HSE06 on r2SCAN geometries gives a Zn atom (bonded to 4 O; 3.65 Å from the defect) at an O vacancy holding one H (charge -1; as H on metal; the missing O was bonded to 2 Ga and 1 Zn; nearest metals Zn at 1.4 Å, Ga at 1.4 Å, Ga at 2.0 Å, Zn at 3.4 Å and Zn at 3.7 Å) in amorphous InGaZnO4 quenched at 3 K/ps (remark: such values missed their lab check; a learned potential made the glass; it may ionize in a larger cell; metals trap two of the electrons, and in HSE06 such forms are almost never as stable as charge +1) a ⁶⁷Zn quadrupole coupling constant (C_Q) of 28.1 MHz.